GAM gives Zr<sub>2</sub>Nb<sub>2</sub>Ta<sub>4</sub>Si<sub>3</sub>Ge (No. 107) an energy of formation of -0.67 eV/atom.
PBEsol predicts that BaZn<sub>2</sub>Ga<sub>5</sub> (No. 71) has an energy of formation of -0.25 eV/atom.
r²SCAN predicts that Y<sub>3</sub>Au<sub>2</sub>Al<sub>7</sub> (No. 166) has an energy of formation of -0.66 eV/atom.
PBEsol gives CdHgZnS3 (P21) an energy of formation of -0.55 eV/atom.
PET-OMAD-S (machine-learned potential) gives LaPdSi (No. 109) an energy of formation of -0.96 eV/atom.
r²SCAN+D3(BJ) predicts that Zr<sub>2</sub>ZnSi (No. 38) has an energy of formation of -0.71 eV/atom.
BLYP gives Y<sub>2</sub>AgSe (No. 63) (remark: doubtful: it includes the strain energy of another functional's geometry) an energy of formation of -1.07 eV/atom.
HSE06 gives Zr<sub>3</sub>Pd<sub>3</sub>PtAs<sub>4</sub> (No. 8) an energy of formation of -0.96 eV/atom.
LDA gives SrYCuSe<sub>3</sub> (No. 63) (remark: doubtful: it includes the strain energy of another functional's geometry) an energy of formation of -1.59 eV/atom.
r²SCAN+D3(BJ) gives a two-dimensional crystal of Mo<sub>2</sub>SSe<sub>2</sub>Te (No. 12) (1-layer slab) an energy of formation of -0.61 eV/atom.
PET-OMat-S (machine-learned potential) gives Cs<sub>3</sub>RbBa<sub>4</sub>As<sub>2</sub>Sb<sub>2</sub> (No. 107) an energy of formation of -0.74 eV/atom.
rev-vdW-DF2 predicts that CuNiAl<sub>3</sub> (No. 63) (remark: doubtful: it includes the strain energy of another functional's geometry) has an energy of formation of -0.29 eV/atom.